Al2GeSiO7 (space group Cm), iron at the silicon position (Fe_Si), 1 in 4 / PBEsol / substitutional energy 6.51 eV
orthorhombic CaCl2 (space group Pnnm), (010) surface, 9.6 Å film / PBE (remark: doubtful: it includes the strain energy of another functional's geometry) / surface energy σ 0.24 J/m2
WTi2Si2Ge4 (space group C2) / PBEsol / E_form -0.43 eV atom⁻¹
ordered Sn0.25Ge0.625Si0.125 (space group Pm) / PBEsol / Si–neighbour distance averaged over the 4 closest atoms 2.485 Å
BaSrCuO3 (space group Pmmn), (100) surface, 7.4 Å film / r2SCAN (remark: doubtful: it includes the strain energy of another functional's geometry) / surface energy σ 1.12 J/m2
beta-NaS (space group P63/mmc), (11-20) surface, 11.3 Å film / LDA / ionisation energy 4.06 eV
mixed-valence perovskite AuCsCl3, neutral chlorine on the gold site (Cl_Au) (4-fold site), 30-atom cell / PBEsol / avg. 1NN radial relaxation around the defect (+ outward, − inward) 0.439 Å / largest atomic shift in the host crystal 0.439 Å
CsCl-type ruthenium aluminide, indium at the aluminum position (In_Al), 1 in 16 / PBEsol / substitutional energy 1.89 eV